Task: estimate the AM05 result for a neutral oxygen vacancy (4-fold site) in Pt₃MnO₆ in Cmmm (30-atom cell, from the pure elements) (remark: not the ground state; doubtful: it includes the strain energy of another functional's geometry).
Answer: formation energy E_f 2.63 eV

Q: What does HSE06 hybrid DFT give for the (10-11) surface of SrMn2F6 in P-31m (14.0 Å film) (remark: doubtful: the result may have an error that comes from the set-up or the analysis)?
A: The highest spin magnetic moment among all atomic sites is 4.468 μ_B.

Task: estimate the TPSS result for a 2D form of Sn₃Se₂S₄.
Answer: calculated bandgap energy 1.39 eV

Task: estimate the GFN1-xTB (tight binding) result for ordered Sn₀.₁₂₅Ge₀.₆₂₅Si₀.₂₅ in I4̄.
Answer: V/N 24.4 Å³ per atom